## MoC [P63/mmc], (10-10) surface, 5.0 Å film
DFT-PBE results
remark: doubtful: it includes the strain energy of another functional's geometry
surface energy γ: 2.30 J/m2

## tantalum molybdenum nitride (TaMo3N4) [C2/m, no. 12], (010) slab, 7.2 Å film
PET-OMat-S (machine-learned potential) results
surface energy γ: 2.22 J/m2

## orthorhombic platinum monosilicide, (010) slab, 7.3 Å film
r2SCAN+rVV10 results
remark: doubtful: it includes the strain energy of another functional's geometry
surface energy γ: 1.82 J/m2

## gamma''-iron mononitride, (110) slab, 7.4 Å film
DFT-PBEsol results
remark: doubtful
surface energy γ: 1.65 J/m2

## tungsten molybdenum silicide (WMo2Si6) [C222, no. 21], (001) slab, 6.6 Å film
PET-OMat-S (machine-learned potential) results
surface energy γ: 1.75 J/m2

## Nb3AsP2 [Imm2], (010) surface, 5.1 Å film
DFT-PBE results
surface energy γ: 2.42 J/m2

## Ge3C [P-6m2, no. 187], (11-20) slab, 9.0 Å film
DFT-PBEsol results
surface energy γ: -0.02 J/m2

## scheelite-type YVO4 [I41/a], (001) surface, 11.1 Å film
PET-OMat-S (machine-learned potential) results
surface energy γ: 0.62 J/m2

## β-beryllia, (001) slab, 12.1 Å film
RPBE+D3 results
remark: doubtful: it includes the strain energy of another functional's geometry
surface energy γ: 2.48 J/m2

## Nb3CN2 [Immm, no. 71], (001) slab, 18.8 Å film
PET-MAD-S 1.6 (machine-learned potential) results
surface energy γ: 1.99 J/m2

## BiSbO4 [Cmmm], (010) surface, 3.7 Å film
PBE+D4 results
remark: doubtful: it includes the strain energy of another functional's geometry
surface energy γ: 0.91 J/m2

## gallium aluminum oxide (GaAlO3) [R3c, no. 161], (11-20) slab, 4.9 Å film
PBE+D3(BJ) results
remark: doubtful: it includes the strain energy of another functional's geometry
surface energy γ: 2.06 J/m2